First-principles data

Within r2SCAN+rVV10, a surface Si atom (bonded to 3 Co and 2 Si, and to Cl and Nb of the adsorbate; level with the adsorbate-free surface's top heavy atom; one of 2 alike) beside reacted NbCl5 (split into Cl3Nb (on Co and Si) and 2 × Cl (on Si)) on bare CoSi2(111), ending in a Si-Co-Si trilayer (coverage 0.91 per nm²) (remark: other products may be lower) is found to have a shortest bond length Si-Co of 2.22 Å, a longest bond length Si-Co of 2.30 Å, a shortest bond length Si-Si of 2.53 Å, a longest bond length Si-Si of 2.55 Å, a bond length Si-Cl (to the adsorbate) of 2.18 Å and a bond length Si-Nb (to the adsorbate) of 2.64 Å.